Simulation summary

crystal; symmetry; case; theory; remark; result; measured
triclinic HgAl2SeTe3; P1; -; optPBE-vdW; -; heat of formation -0.47 eV per atom; -
cubic ZrMoCo4; F-43m; -; HSE; -; electronic density of states near the Fermi level (within about 0.2 eV) 1.110 states/eV per atom; -
rhombohedral InAl3Sb4; R3m; -; PET-MAD-S 1.6 (machine-learned potential); -; volume 30.8 Å³/atom; -
trigonal WTa3Se4Te4; P3m1; -; HSE; doubtful: it includes the strain energy of another functional's geometry; heat of formation -0.55 eV per atom; -
tetragonal Al4N2PAs; I-4; -; HSE; -; computed direct band gap 2.291 eV; -
triclinic SnPbAuCl7; P1; -; vdW-DF-cx; doubtful: it includes the strain energy of another functional's geometry; heat of formation -0.92 eV per atom; -
orthorhombic Al6P2As3Sb; Pmm2; -; GGA-PBEsol; doubtful; static relative permittivity 11.7; -
rhombohedral PbHg4Se2Te3; R3m; -; GGA-PBEsol; -; heat of formation -0.14 eV per atom; -
monoclinic Pd3Sn4; C2/m; -; MACE-MPA-0 (machine-learned potential); -; heat of formation -0.47 eV per atom; -
ScIn3; I4/mmm; -; r²SCAN; -; "bulk resistivity × MFP, basal plane 11.95 10⁻¹⁶ Ω m²; ρ_0 × λ (∥ c) 9.520 10⁻¹⁶ Ω m²"; -
tetragonal FeCu5Pt2; I4/mmm; -; MACE-MPA-0 (machine-learned potential); not the ground state; "isotropic shear modulus μ (Hill approximation) 55.88 GPa; E_VRH 150.2 GPa; maximum zone-centre phonon frequency ω_max of the modelled cell 232.3 cm^-1; ν (Hill average) 0.344; longitudinal wave speed c_L in a polycrystal 4.404 km/s; polycrystalline shear wave velocity 2.149 km/s"; -
cubic Mg3NF3; Pm-3m; -; HSE; -; computed bandgap 5.30 eV; -
tetragonal ScAgGa2; P4/mmm; -; HSE; without LO-TO splitting; top zone-centre optical mode 240 cm^-1; -
CaC2-type yttrium dicarbide; -; +2% strain along the [110] axis, no transverse cell relaxation; HSE; -; computed bandgap 0.00 eV; unstrained YC2 (CaC2 type (C11a), body-centred tetragonal, I4/mmm): band gap 0 eV (a metal, no gap)
cubic ZnLaYAl; F-43m; -; HISS; without LO-TO splitting; top zone-centre optical mode 226 cm^-1; -
wurtzite-derived Mg2SbN3; Cmc21; -; evGW@r2SCAN; -; computed bandgap 3.17 eV; -
cubic Y6Al2C; Fm-3m; -; r²SCAN; -; "isotropic shear modulus μ (Hill approximation) 45.97 GPa; E_VRH 110.4 GPa; C11 113.1 GPa; C12 35.64 GPa; C44 51.54 GPa; ν (Hill average) 0.201"; -
tetragonal Ca3MgCu2; P4/mmm; -; GGA-PBEsol; -; min. optical phonon freq. at Γ (imag. as negative) 71.58 cm^-1; -
orthorhombic AlB2P2As; Imm2; -; r²SCAN; -; hole eff. mass (directional harmonic avg.) 0.274 m_0; -
orthorhombic K5H4Cl; Immm; -; GGA-PBEsol; -; Debye characteristic temperature from elastic data 290.7 K; -
orthorhombic CaLaIrGa; Amm2; -; HSE; -; "electronic density of states near the Fermi level (within about 0.2 eV) 0.521 states/eV per atom; ⟨v_F⟩ 4.414 10⁵ m/s; isotropic shear modulus μ (Hill approximation) 26.25 GPa; E_VRH 68.62 GPa; ν (Hill average) 0.307; longitudinal wave speed c_L in a polycrystal 3.592 km/s"; -
lonsdaleite germanium; -; (11-20) in-plane biaxial strain of +1.2%; vdW-DF3-opt2; -; "energy relative to the unstrained structure 3.170 meV per atom; average in-plane stress (σ_xx + σ_yy)/2 (tensile > 0) 1.734 GPa"; -
monoclinic Sr2SiO4 (strontium orthosilicate); P21/m; -; revPBE0; without LO-TO splitting; top zone-centre optical mode 912 cm^-1; -
rhombohedral Cs4BeSb2; R-3m; -; r2SCAN+D3(BJ)-ATM; -; hole eff. mass (directional harmonic avg.) 1.376 m_0; -